Simulation summary

[LDA] As1 Sc2 Se1, (11-20)-cut slab, film thickness ~10 Å, {110}-oriented with respect to the parent cubic axes: WF = 3.64 eV
[SOGGA] Pt2NiAgAl6 intermetallic (space group #156), (11-20)-oriented surface, 8.4 Å thick film: WF = 4.73 eV
[r2SCAN] Pt3Cu intermetallic, (110)-cut slab, thickness ≈ 10 Å, indexed as {100} in the underlying cubic cell, Ni substituted for the outermost Pt (remark: doubtful): WF = 4.45 eV
[HISS] WRu2Zn intermetallic (space group #123), (110)-oriented surface, 6.5 Å thick film: WF = 4.99 eV
[PBEsol] lanthanum iridium germanide (LaIrGe) (space group #194), (11-20)-oriented surface, 4.3 Å thick film (remark: doubtful): WF = 3.32 eV
[LDA] ordered InP0.25As0.75(10-10) surface (space group #166), 3.4 Å thick film: WF = 4.61 eV
[WC] potassium rhodium phosphide (KRh2P2) (space group #139), (100)-oriented surface, 5.8 Å thick film: WF = 3.95 eV
[optB88-vdW] Zr2TiCu intermetallic, (110)-cut slab, roughly 11 Å in thickness, outermost Cu sites occupied by Au: WF = 4.25 eV
[LDA] Ca4RhAg3 intermetallic (space group #166), (10-10)-oriented surface, 5.8 Å thick film: WF = 2.49 eV
[HSE06] Y2Co2Ga (space group Cmmm), (100) surface, 7.4 Å film (remark: doubtful): WF = 3.35 eV
[HSEsol] Ag5Al2 intermetallic (space group #139), (110)-oriented surface, 4.3 Å thick film: WF = 4.42 eV
[HSE06] La4YSe5 (space group I4/mmm), (110) surface, 6.0 Å film: WF = 2.66 eV
[PBEsol] CaMg2Zn9 (space group C2/m), (100) surface, 8.5 Å film: WF = 4.22 eV
[r2SCAN] magnesium platinum silver oxide (Mg2PtAg3O6) (space group #12), (100)-oriented surface, 7.6 Å thick film: WF = 5.65 eV
[r2SCAN+D4] Au2Zn3 intermetallic (space group #43), (100)-oriented surface, 6.9 Å thick film: WF = 4.64 eV
[PBEsol] hafnium zirconium bismuth antimonide (HfZrBiSb) (space group #164), (11-20)-oriented surface, 6.2 Å thick film: WF = 4.10 eV
[r2SCAN] BaIrIn2 (space group Cmcm), (001) surface, 12.1 Å film: WF = 3.55 eV
[SOGGA] Y3RhPd2InSn2 (space group Amm2), (110) surface, 7.1 Å film: WF = 3.46 eV
[r2SCAN] MoNi5 (space group Cmmm), (100) surface, 7.1 Å film: WF = 4.77 eV
[TM] Ni4AgAl5 intermetallic (space group #123), (101)-oriented surface, 11.3 Å thick film: WF = 4.38 eV
[r2SCAN] Ti3W intermetallic (space group #63), (001)-oriented surface, 6.6 Å thick film: WF = 4.45 eV
[r2SCAN] Pt2Cu3 (space group P42/m), (110) surface, 8.2 Å film: WF = 4.80 eV
[PBEsol] ordered Hf0.5Ti1.5BiP(11-20) surface (space group #156), 3.7 Å thick film: WF = 4.57 eV
[optB88-vdW] Ta4SnC2P, (11-20) film, about 8 Å thick (on the ordered crystal's own axes), with Si for the outermost Sn: WF = 4.50 eV
[LDA] iridium tin sulfide (IrSnS4) (space group #10), atomically thin sheet, 1L: WF = 6.41 eV
[LDA] Ag3Sn intermetallic (space group #139), (100)-oriented surface, 6.3 Å thick film: WF = 4.62 eV
[r2SCAN] ordered NbW0.5Mo0.5, (110)-cut slab, roughly 9 Å in thickness, outermost Mo sites occupied by Ta: WF = 4.72 eV
[r2SCAN] LaZn2In (space group Pmma), (001) surface, 15.3 Å film: WF = 3.49 eV
[LDA] yttrium telluride (Y5Te) (space group #123), (110)-oriented surface, 13.4 Å thick film: WF = 2.59 eV
[PBEsol] AgSn5Sb4 (space group I4/mmm), (100) surface, 12.0 Å film: WF = 4.49 eV
[AM05] Sc3Mo4 intermetallic (space group #139), (100)-oriented surface, 7.9 Å thick film: WF = 2.84 eV
[HSE06] Pd4Au (space group Immm), (001) surface, 20.8 Å film: WF = 5.07 eV